DFT results

HSE06 gives interstitial B in zinc-blende SiGe (space group F-43m) (an ordered alloy, net spin 0 μB at charge +1 and 1 μB at charge 0, in a metastable form at charge +1) (remark: one charge is never the lowest (negative U); such energies were too low in their lab check) a vertical emission energy if radiative (electron capture at charge +1) of 0.39 eV, a vertical photoionization energy (electron release from charge 0) of 0.73 eV, a vertical emission energy if radiative (hole capture at charge 0) of 0.36 eV and a vertical photoionization energy (hole release from charge +1) of 0.70 eV.